optB86b-vdW run on ilmenite-type NaMnCl3 finished: largest spin moment on one atom = 4.437 μB